Computed values

Compound; Symmetry; Functional; Remark; Maximum zone-center phonon frequency (no LO-TO splitting) [cm-1]
S2SnTe2Ti; P3m1, trigonal; rVV10; without LO-TO splitting; 302
CaO4Y2; Fd-3m, cubic; PBEsol; without LO-TO splitting; 551